DFT results

| compound | space group | system | functional | remark | result |
|---|---|---|---|---|---|
| Ta₄GaAlC₂ | P6̄m2 | - | LDA | - | DOS within ~0.4 eV of EF 0.341 states/eV per atom |
| BeCu₂GeTe₄ | I4̄ | neutral interstitial F (Fᵢ), supercell size: 40 atoms, reference: pure elements | AM05 | doubtful: it includes the strain energy of another functional's geometry | formation energy E_f -2.50 eV |